First-principles data

crystal, symmetry, system, method, remark, E_f [eV]
ScGe2SbTe5, P3m1, "neutral Sb vacancy, 36-atom cell, μi = μi(pure element)", DFT (PBE), doubtful: it includes the strain energy of another functional's geometry, 1.0
SnZrS3Se, P3m1, "neutral Se vacancy, 24-atom cell, μi = μi(pure element)", MS2, doubtful: it includes the strain energy of another functional's geometry, 1.6